According to Eliashberg theory (on r2SCAN's linear response, with PBEsol's spin-orbit correction), TiTa6Mo5 (P4/mmm) (spin-orbit: if heavy) has a ξ_clean of 70.1 nm, a r2SCAN Fermi-surface spread of the superconducting gap Δk, including any spin-orbit correction of 40 % and a λ⟨ω²⟩ (r2SCAN, with any SOC correction) of 245 meV².
According to DFT-r2SCAN, Hf3ZrO (Cm, no. 8) has a ξ_clean of 424 nm, an intrinsic London penetration depth calculated with r²SCAN of 99 nm, a r2SCAN-calculated λ × mean-squared phonon energy of 144 meV² and a logarithmic average phonon frequency ω_log in r2SCAN of 13.6 meV.